DFT results

Q: What does optB88-vdW give for monoclinic CeNaP2Se6 in P2_1/c, #14?
A: The magnetic moment per atom is 0.1 Bohr magnetons per atom.

Q: What does BEEF-vdW give for monoclinic Al3H3Mn2O14Si3 in P2_1/m, #11 (remark: in its own antiferromagnetic order)?
A: The magnetic moment per atom is 0.0 Bohr magnetons per atom.